We ran BEEF-vdW on Au₂KPSe₄ (space group I222) (4.5 GPa) and found that its calculated E_gap is 0.42 eV.